The reaction AlCl2* + F* + HCl(g) → AlCl3* + HF(g) at a top Al atom (originally bonded to 3 O and 3 F) on fluorinated alpha-Al$_2$O$_3$(0001), 15.3 F/nm² (1.37 nm² slab cell) was studied in ωB97M-V//r2SCAN+rVV10 (remark: not checked against measurements; a state may be metastable), where its reaction energy of the ligand's uptake equals 1.33 eV.